Calculated properties

compound, space group, case, method, result
Fe2Rh3Zn(0001) slab, P-3m1, -, DFT-r2SCAN, WF 4.5 eV
Mo5ReSbTe7, P1, -, DFT-r2SCAN, modulus of elasticity in shear 19 GPa; Young's modulus 48 GPa
RuIr3Sn8(221) slab, Pm-3m, -, DFT-r2SCAN, surface energy 0.9 J/m2
Sr9Y2Bi2Se9, C2/m, without spin polarization, DFT-r2SCAN, average volume per atom 31 Å^3/atom
AgSbO3, Pn-3, -, DFT-r2SCAN, ΔHf -1.1 eV/atom
double half-Heusler Ti2FeNiSb2, I-42d, -, DFT-r2SCAN, average volume per atom 17 Å^3/atom
CuCrO4, Pnma, -, r²SCAN+U+rVV10, ΔHf -1.3 eV/atom
Cd3Zn(SH)SeS2Cl, P2_1/m, -, HSE06+D3, average volume per atom 23 Å^3/atom
Mg3Al14O24, Cm, -, DFT-r2SCAN, total magnetic moment per atom 0.0 μ_B/atom
Re2N, P6_3/mmc, without spin polarization, DFT-r2SCAN, calculated energy band gap 0.0 eV
ThRuTe, F-43m, -, DFT-r2SCAN, ρ_calc 10.26 g cm⁻³; ΔE vs. competing phases 95 meV per atom; E_coh 5.68 eV/atom
ZrCu2Zn3(21-30) slab, P6/mmm, -, DFT-r2SCAN, surface energy 1.6 J/m2
ordered CaHf0.5Zr0.5N2, P2/m, -, DFT-r2SCAN, bulk modulus B 178 GPa
CaHgO2(01-12) slab, R-3m, -, DFT-r2SCAN, valence band maximum below the vacuum level 5.4 eV
Ac4Bi2MgO4, I4/mmm, -, HSE06 with spin-orbit coupling, "Eg,dir − Eg (HSE06+SOC) 0.00 eV; spin–orbit lowering of the HSE06 gap Eg 0.64 eV"
RbAgZrTe2S, P2_1/m, -, DFT-r2SCAN, bulk modulus B 29 GPa
Zn4GeTe5, P3m1, -, r²SCAN+rVV10, modulus of elasticity in shear 25 GPa; Young's modulus 64 GPa
Sc6FePd2(10-10) slab, P-62m, -, DFT-r2SCAN, WF 3.2 eV
TaNiPd4Au4, Cmmm, -, DFT-r2SCAN, bulk modulus B 176 GPa
Ca3AgO(110) slab, Pm-3m, -, DFT-r2SCAN, WF 2.8 eV
MoSi7Se8S7Cl, P1, -, r²SCAN+rVV10, ρ_calc 3.34 g cm⁻³; ΔE vs. competing phases 114 meV per atom; E_coh 4.07 eV/atom
Sc3MoO7, C222_1, neutral Mo vacancy (V(Mo)), r²SCAN+U, total magnetic moment difference (cell with one vacancy minus perfect cell) -6 μB
Hf2AlC MAX phase, P63/mmc, "neutral Al vacancy, Al-rich", DFT-r2SCAN, energy of formation 2.9 eV
K2MgSnSe4, I-42m, -, r²SCAN+rVV10, total magnetic moment per atom 0.0 μ_B/atom
InTe2, P-3m1, -, r²SCAN+rVV10, modulus of elasticity in shear 15 GPa; Young's modulus 40 GPa
Bi3InS6, P2_1/m, -, an optimally tuned hybrid (PBE-based), tuned short-range exact-exchange mixing parameter 17.4 %; position variance ⟨r²⟩ − ⟨r⟩² of the tuning Wannier function 3.53 Å²
Ag7Au11In2, P4mm, -, DFT-r2SCAN, modulus of elasticity in shear 24 GPa; Young's modulus 67 GPa
Hf12Re5Os4Ag5, P4/m, -, DFT-r2SCAN, ρ_calc 15.68 g cm⁻³; ΔE vs. competing phases 11 meV per atom; E_coh 6.60 eV/atom; N(EF) 0.41 per eV per atom
Ti4Ge3Sb5, P-42m, (201) surface, DFT-r2SCAN, surface energy 1.0 J/m2
ordered Ga0.75Al0.25N, Pm, H interstitial (H(i)), the study of a defect in DD-RSH-CAM (with r²SCAN's lattice and size correction), "DD-RSH-CAM donor ionization energy 0.97 eV; DD-RSH-CAM acceptor transition level of the defect relative to the valence band maximum 3.30 eV; distance of the deepest charge transition level from the closer band edge, calculated with DD-RSH-CAM 0.97 eV; DD-RSH-CAM formation energy of H_i⁺ at the VBM referenced to H2 gas -0.43 eV"
Li3B13N14, Pm, -, DFT-HSE06, calculated energy band gap 0.9 eV
Pt2GaGeSe8, P2/m, neutral Se vacancy (V(Se)), r²SCAN+D4, total magnetic moment difference (cell with one vacancy minus perfect cell) 0.00 μB